Simulation summary

1. RuZn2Al6 intermetallic (space group No. 189): TM computed bandgap energy 0.00 eV
2. Co3PtN (cobalt platinum nitride) (space group No. 221), +2% biaxial strain in the (001) plane: SevenNet-0 (machine-learned potential) frequency of the lowest Γ-point optical mode (negative values denote imaginary frequencies) 89.78 1/cm
3. Zr2TiAu (space group P4/mmm): PET-OMat-S (machine-learned potential) atomic volume 20.1 Å³ per atom
4. AgBiSe (silver bismuth selenide) (space group No. 62): SOGGA atomic volume 28.9 Å³ per atom
5. Ga2Al5As4Sb3 (space group R3m): N12 G_Hill 36.36 GPa, Young's modulus (Voigt–Reuss–Hill average) 91.36 GPa, single-crystal elastic constant C11 115.4 GPa, single-crystal elastic constant C12 38.99 GPa, single-crystal elastic constant C13 31.60 GPa, single-crystal elastic constant C33 127.1 GPa
6. FeCdSn2SbAs3 (space group Cm): MS1 (remark: not the ground state) DOS near E_F (about ±0.2 eV) 0.148 states/eV per atom, DOS spin polarization near E_F 1.82 %, largest on-site spin moment 3.194 μ_B
7. KSbO2 (space group C2/c): HSE06 (remark: doubtful: two programs disagree under PBEsol) unit-cell parameter b 8.638 Å
8. Sc3Pt2Au (space group P4/mmm): PBEsol E_form -1.09 eV atom⁻¹
9. GeSbZn (space group No. 164): HSE06 (remark: without LO-TO splitting) ω_max(Γ) 233 1/cm
10. Fr2CuAgTiSe4 (space group C222): PET-MAD-S 1.6+D3(BJ) (machine-learned potential) bulk modulus 29 GPa
11. ordered Cs0.5Rb0.5NaZrO3 (space group No. 38): r2SCAN atomic volume 17.2 Å³ per atom
12. NbAu2 intermetallic (space group No. 63): rSCAN DOS near E_F (about ±0.2 eV) 0.480 states/eV per atom